Computed values

According to DFT (PBE), Ba₃WO₆ (tribarium tungstate) in Fm3̄m has an E_f of -2.57 eV atom⁻¹. According to SevenNet-0 (machine-learned potential), Co₆NbTi in P4/mmm has an E_f of -0.24 eV atom⁻¹. According to revPBE, AlCuLi₂N₂ in Pmn2₁ has an E_f of -0.43 eV atom⁻¹. At the SevenNet-l3i5 (machine-learned potential) level, GeSiCSn in P3m1 (remark: doubtful: it includes the strain energy of another functional's geometry) shows an E_f of 0.47 eV atom⁻¹. At the DFT (PBEsol) level, Hf₂GeO₆ in P3̄m1 shows an E_f of -2.76 eV atom⁻¹. According to DFT (PBE), CdMnSe2 in I-42d has an E_f of -0.55 eV atom⁻¹. According to r2SCAN meta-GGA, double perovskite ReBa₂LiO₆ in Fm3̄m has an E_f of -2.59 eV atom⁻¹. According to DFT-LDA, ordered Ga₀.₅In₀.₅Sb in P3m1 has an E_f of -0.07 eV atom⁻¹. According to DFT (PBE), Ti3MoN2 in C222 has an E_f of -1.07 eV atom⁻¹. According to DFT-LDA, GaMgP₂C₂ in Pmm2 has an E_f of 0.26 eV atom⁻¹. At the DFT (PBE) level, Al₄NiNd in Cmcm shows an E_f of -0.55 eV atom⁻¹. According to DFT (PBEsol), Fe₃MoGe₄ in R3 has an E_f of -0.13 eV atom⁻¹.